Computed values

[transition-state theory on ωB97M-V//r2SCAN+rVV10 with a CCSD(T) cluster correction] OH-covered a-SiO₂ with 4.1 OH nm⁻², reaction O-H* + O-V(NMe2)3* → (O)2V(NMe2)2* + HNMe2 (later ligand exchange; following O-H* + V(NMe2)4 → O-V(NMe2)3* + HNMe2; the grafted V is bonded to one O of the surface), surface cell area 1.45 nm² (remark: r2SCAN+rVV10 missed its lab check on barriers; a higher saddle may lie on the way; one patch of a glass that a learned potential made; the products lie above the transition state): common logarithm of the reaction rate constant over the barrier (s⁻¹) at T = 100 °C = 4.7, common logarithm of the reaction rate constant over the barrier (s⁻¹) at T = 200 °C = 6.3, common logarithm of the reaction rate constant over the barrier (s⁻¹) at T = 300 °C = 7.4, common logarithm of the reaction rate constant over the barrier (s⁻¹) at T = 400 °C = 8.1